Within PBEsol, cadmium selenide in P42/mnm (biaxial ε_∥ = +4.5%, (100) plane) (remark: doubtful: two programs disagree under PBEsol) is found to have an energy relative to the unstrained cell of 18.25 meV/atom.
Within BEEF-vdW, rock-salt YN in Fm-3m (-1.5% biaxial strain in the (111) plane, other dimensions held) is found to have an energy relative to the unstrained cell of 8.715 meV/atom and a mean in-plane stress, positive in tension of -6.344 GPa.
Within r2SCAN, Mn4Co8ZnIn3 in Pm-3m (+0.5% biaxial strain in the (110) plane) (remark: doubtful) is found to have an energy relative to the unstrained cell of 0.540 meV/atom and a mean in-plane stress, positive in tension of 1.262 GPa.
ScPt6Ag in P4/mmm (ε_biax = +1.6% in the (001) plane, all other strains zero) was studied in MACE-MPA-0 (machine-learned potential), where its energy relative to the unstrained cell equals 9.326 meV/atom and its mean in-plane stress, positive in tension equals 5.572 GPa.
CsCl-type cobalt monosilicide in Pm-3m (biaxial ε_∥ = -3%, (001) plane) was studied in PBEsol (remark: doubtful), where its energy relative to the unstrained cell equals -4.644 meV/atom.
Within r2SCAN, Pb5SO8 in P21/c (+2% biaxial strain in the (001) plane) is found to have an energy relative to the unstrained cell of 2.244 meV/atom and a mean in-plane stress, positive in tension of 0.977 GPa.
Ge3As2Sb in C2/m (ε_biax = +3% in the (001) plane, all other strains zero) was studied in optPBE-vdW, where its energy relative to the unstrained cell equals 12.71 meV/atom and its mean in-plane stress, positive in tension equals 2.412 GPa.
double perovskite Ba2MgUO6 (biaxial ε_∥ = +1%, (111) plane) was studied in r2SCAN, where its energy relative to the unstrained cell equals 2.109 meV/atom and its mean in-plane stress, positive in tension equals 2.256 GPa.